compound  symmetry  functional  result
Na₂CuAs  Cmcm  r²SCAN  ρ_calc 3.68 g cm⁻³; energy above the convex hull of competing phases -30 meV atom⁻¹
KCd₃Cl₇·4H₂O  P2₁/m  r²SCAN+rVV10  magnetization M 0.0 μB per atom